DFT results

formula & symmetry & theory & oxygen K-edge XANES linear dichroic signal [Mb] & BSE core-exciton binding energy of the first O K-edge peak [eV] \\
\hline
(OF₂)(SF₆) & No. 2 & BSE on r2SCAN & 24.15 & 9.3 \\
calcite-type aluminium orthoborate & - & BSE on r2SCAN & 2.73 & 2.7 \\
(NO)₂(B₂F₇)(BF₄) & No. 5 & BSE on r2SCAN & 14.95 & 7.2 \\
WOF₆ & No. 8 & BSE on r2SCAN & 11.76 & 5.1 \\
ScRuNOF6 & Ima2 & BSE on r2SCAN & 7.54 & 5.3 \\
SbNOF₆ & No. 199 & BSE on r2SCAN & 0.00 & 8.4 \\
(NO)(B₂F₇) & No. 1 & BSE on r2SCAN & 15.84 & 8.3 \\
AlNOF₄ & No. 63 & BSE on r2SCAN & 13.78 & 6.5 \\
nitrosyl tetrafluoroborate ((NO)(BF₄)) & No. 62 & BSE on r2SCAN & 10.45 & 7.7 \\
(OF₂)(PF₅) & No. 12 & BSE on r2SCAN & 23.98 & 9.0 \\